At the rev-vdW-DF2 level, an ordered monolayer of the amine C8H19N (R-NH2 → RNH2*, R = octyl) on clean Ni(111) (Γ = 4.81 molecules nm⁻², 1/cell) shows a number of gauche bonds in the tails of 0 per cell, a mean number of bonds to the surface of 1 per molecule and a bond length from the molecule's N to the surface's Ni of 2.04 Å.
At the rev-vdW-DF2 level, an ordered monolayer of the sulfonic acid C18H38O3S (R-SO3H → RSO3* + H*, R = octadecyl, H* on a surface anion) on α-Al<sub>2</sub>O<sub>3</sub> (surface orientation (1-102), no adsorbates) (Γ = 4.11 molecules nm⁻², 1/cell) shows a number of gauche bonds in the tails of 0 per cell, a mean number of bonds to the surface of 2 per molecule and a mean bond length from the molecule's O to the surface's Al of 1.90 Å.